Calculations on interstitial B paired with interstitial C in Ru [P6₃/mmc, No. 194] (96 atoms in the defect-free supercell) with RPBE on rescaled r2SCAN geometries (remark: not checked against measurements; may not be converged with the cell's size; only an order of magnitude, with no vibrational entropy) yield an equilibrium log₁₀[c_pair/(c1 c2)] in dilute solution at 100 °C (c1 and c2 for unpaired atoms, all concentrations per host atom) of 1.0 and an equilibrium log₁₀[c_pair/(c1 c2)] in dilute solution at 400 °C (c1 and c2 for unpaired atoms, all concentrations per host atom) of 0.7.

Calculations on a pair of substitutional ruthenium (replacing copper) and interstitial oxygen atoms in CuAl₂ [I4/mcm, No. 140] (modelled in a 96-site supercell of the θ phase) with PBEsol on rescaled r2SCAN geometries (remark: not checked against measurements; may not be converged with the k-mesh; only an order of magnitude, with no vibrational entropy) yield an equilibrium log₁₀[c_pair/(c1 c2)] in dilute solution at 100 °C (c1 and c2 for unpaired atoms, all concentrations per host atom) of 3.0 and an equilibrium log₁₀[c_pair/(c1 c2)] in dilute solution at 400 °C (c1 and c2 for unpaired atoms, all concentrations per host atom) of 2.4.

With PBEsol on rescaled r2SCAN geometries, we obtain for the O_i–S_Mo defect pair in Mo [Im3̄m, No. 229] (108 atoms in the defect-free supercell) (remark: not checked against measurements; the interaction reaches far, so further shells and periodic images may matter; only an order of magnitude, with no vibrational entropy) an equilibrium log₁₀[c_pair/(c1 c2)] in dilute solution at 100 °C (c1 and c2 for unpaired atoms, all concentrations per host atom) of 22.3 and an equilibrium log₁₀[c_pair/(c1 c2)] in dilute solution at 400 °C (c1 and c2 for unpaired atoms, all concentrations per host atom) of 12.1.

Calculations on the Mo-Ti pair (Mo on Cu's site and Ti on Cu's site) in Cu [Fm-3m] (108-site supercell) with PBEsol on rescaled r2SCAN geometries (remark: not checked against measurements; the interaction reaches far, so further shells and periodic images may matter; only an order of magnitude, with no vibrational entropy) yield an equilibrium log₁₀[c_pair/(c1 c2)] in dilute solution at 100 °C (c1 and c2 for unpaired atoms, all concentrations per host atom) of 7.0 and an equilibrium log₁₀[c_pair/(c1 c2)] in dilute solution at 400 °C (c1 and c2 for unpaired atoms, all concentrations per host atom) of 4.4.

With RPBE on rescaled r2SCAN geometries, we obtain for a pair of substitutional titanium (replacing rhodium) and interstitial hydrogen atoms in Rh [Fm3̄m, No. 225] (108 atoms in the defect-free supercell) (remark: not checked against measurements; only an order of magnitude, with no vibrational entropy) an equilibrium log₁₀[c_pair/(c1 c2)] in dilute solution at 100 °C (c1 and c2 for unpaired atoms, all concentrations per host atom) of 1.9 and an equilibrium log₁₀[c_pair/(c1 c2)] in dilute solution at 400 °C (c1 and c2 for unpaired atoms, all concentrations per host atom) of 1.8.

Calculations on the Mn-C pair (Mn on Ir's site and interstitial C) in Ir [Fm-3m] (108-site supercell) with PBEsol on rescaled r2SCAN geometries (remark: not checked against measurements; the functionals find different magnetic states; only an order of magnitude, with no vibrational entropy) yield an equilibrium log₁₀[c_pair/(c1 c2)] in dilute solution at 100 °C (c1 and c2 for unpaired atoms, all concentrations per host atom) of 5.9 and an equilibrium log₁₀[c_pair/(c1 c2)] in dilute solution at 400 °C (c1 and c2 for unpaired atoms, all concentrations per host atom) of 3.6.

With RPBE on rescaled r2SCAN geometries, we obtain for the F-F pair (F off-centre on a vacant Al site) in Al [Fm-3m] (108-site supercell) (remark: not checked against measurements; may include binding to the vacancy beside F; the two sharing one site, which wasn't tried, may be lower; the interaction reaches far, so further shells and periodic images may matter; only an order of magnitude, with no vibrational entropy) an equilibrium log₁₀[c_pair/(c1 c2)] in dilute solution at 100 °C (c1 and c2 for unpaired atoms, all concentrations per host atom) of 12.2 and an equilibrium log₁₀[c_pair/(c1 c2)] in dilute solution at 400 °C (c1 and c2 for unpaired atoms, all concentrations per host atom) of 6.3.

Calculations on the defect pair of platinum and off-center nitrogen, each replacing one nickel atom, in NiSi [Pnma, No. 62] (MnP structure, 96-atom host supercell) with RPBE on rescaled r2SCAN geometries (remark: not checked against measurements; may include binding to the vacancy beside N; only an order of magnitude, with no vibrational entropy) yield an equilibrium log₁₀[c_pair/(c1 c2)] in dilute solution at 100 °C (c1 and c2 for unpaired atoms, all concentrations per host atom) of 4.5 and an equilibrium log₁₀[c_pair/(c1 c2)] in dilute solution at 400 °C (c1 and c2 for unpaired atoms, all concentrations per host atom) of 2.7.